Computed values

crystal & space group & system & theory & remark & net magnetic moment [μB per atom] \\
\hline
cubic TiMnCoGa & F-43m & -2.4% biaxial strain parallel to (001) & AM05 & - & 0.2 \\
hexagonal CsTmS2 & P6_3/mmc & - & PBEsol+SOC & - & 0.4 \\
triclinic ReTe2Cl12 & P-1 & uniaxial [001] strain of +2.4%, laterally clamped & LDA & - & 0.2 \\
Ag8Co & I4/mmm & - & PBEsol & not the ground state & 0.2 \\